optB86b-vdW on r2SCAN geometries run on TiB2 [P6/mmm], Cd migration by the interstitial mechanism (remark: not checked against measurements; may not be converged with the cell's size) finished: formation energy of the highest transition state for Cd migration, referenced to bulk Cd = 15.32 eV